DFT results

Task: estimate the HSE06 result for tetragonal BaYSb (barium yttrium antimonide) (P4/nmm).
Answer: calculated electronic band gap 0.00 eV

Task: estimate the r2SCAN result for CsRbCaH4 (I4mm) (+1.5% shear strain between [100] and [001]).
Answer: calculated electronic band gap 3.54 eV

Q: What does r2SCAN give for cubic Sr4H5F3 (P-43m)?
A: The calculated electronic band gap is 3.64 eV.

Task: estimate the HSE06 result for orthorhombic YZn2Al intermetallic (Amm2).
Answer: calculated electronic band gap 0.00 eV

Q: What does rev-vdW-DF2 give for orthorhombic MoRu7 intermetallic (Cmm2)?
A: The calculated electronic band gap is 0.00 eV.

Task: estimate the HSE06 result for orthorhombic ScNi2Zn intermetallic (Immm).
Answer: calculated electronic band gap 0.00 eV

Q: What does r2SCAN give for SrCa3As2 (Immm)?
A: The calculated electronic band gap is 0.00 eV.

Q: What does r²SCANh+SOC give for rhombohedral Pb3CdS2Se2 (R3m)?
A: The calculated electronic band gap is 0.94 eV.

Q: What does HSE03 give for hexagonal BaPt intermetallic (P63/mmc)?
A: The calculated electronic band gap is 0.00 eV.

Q: What does HSE06+D3(BJ) give for monoclinic Bi2Te3 (bismuth telluride) (C2/m)?
A: The calculated electronic band gap is 1.04 eV.
Measurements on Bi2Te3 (tetradymite-type, R-3m) find a band gap of 0.13 eV (300 K).

Task: estimate the evGW0@r²SCAN result for trigonal CsLaHgBr6 (cesium lanthanum mercury bromide) (P312) (pressurized to 1 GPa).
Answer: calculated electronic band gap 4.37 eV

Task: estimate the BEEF-vdW result for trigonal Ru3IrNi2 intermetallic (P3m1).
Answer: calculated electronic band gap 0.00 eV

Q: What does TASK give for CaAl2Se4 (Cccm)?
A: The calculated electronic band gap is 4.55 eV.

Q: What does HSE06 give for orthorhombic MgY2In intermetallic (Immm)?
A: The calculated electronic band gap is 0.00 eV.

Q: What does PBEsol+SOC give for Mn (Pm-3n)?
A: The calculated electronic band gap is 0.00 eV.
In the lab, Mn (phase not stated) shows a band gap of 0 eV (a metal, no gap).

Q: What does HISS+SOC give for Ga3AsSb2 (P3m1) (at 2 GPa) (remark: doubtful)?
A: The calculated electronic band gap is 0.20 eV.